{"formula": "Si(100)-(2×1), with one OH and one H on each dimer, and every OH on the same side of the row", "case": "recoil ejection of Si(OH) from the surface, kick along the outward normal to the group Si(OH) as a whole, which has 3 Si-Si bonds to the surface and whose Si lies 2.04 Å below the highest atom, 1.18 nm² cell at 0 K, one trajectory after a recoil of 8.674 eV", "xc": "r2SCAN molecular dynamics", "sum of the sphere-projected local magnetic moments on the Si(OH) at 8.67 fs [μ_B]": 0.00, "sum of the sphere-projected local magnetic moments on the Si(OH) at 19.17 fs [μ_B]": 0.00, "sum of the sphere-projected local magnetic moments on the Si(OH) at 29.67 fs [μ_B]": 0.01, "sum of the sphere-projected local magnetic moments on the Si(OH) at 43.17 fs [μ_B]": 0.02, "sum of the sphere-projected local magnetic moments on the Si(OH) at 59.67 fs [μ_B]": 0.00, "sum of the sphere-projected local magnetic moments on the Si(OH) at 79.17 fs [μ_B]": 0.00}